InGaZnO₄ in the amorphous phase, Zn atom (bonded to 4 O at 1.89 to 1.98 Å), no defects, quench #1 by r2SCAN with semicore states (remark: such values missed their lab check; a learned potential made the glass) => quadrupole coupling C_Q of ⁶⁷Zn -13.0 MHz